Within r2SCAN, SrAg6Sn6 in Immm is found to have a reflectivity at 450 nm of 67 %, a reflectivity at 550 nm of 69 %, a reflectivity at 633 nm of 68 % and a reflectivity at 650 nm of 68 %.

Within r2SCAN, NbN in P-62m is found to have a reflectivity at 450 nm of 42 %, a reflectivity at 550 nm of 45 %, a reflectivity at 633 nm of 43 % and a reflectivity at 650 nm of 42 %.